First-principles data

At the RPBE level, an O vacancy near the interface of amorphous SiO2 on amorphous InGaZnO4 (model 2) (2.1 Å into the amorphous InGaZnO4 from interface 2, total charge 0, reaction: the O vacancy + H2 → 2 H on its cations) (remark: one path at one site in one model; the H2 is bound to the site; not checked against measurements) shows a TS energy referenced to the separated reactants, neutral site and gas-phase H₂ of 1.59 eV and a final-state energy, EFS, with the bare neutral site and H₂ in the gas phase as the energy zero of 0.88 eV.